Calculated properties

IrRh2CoAl4 (R-3m, No. 166) / MACE-MPA-0 (machine-learned potential) / volume: 13.2 Å³ per atom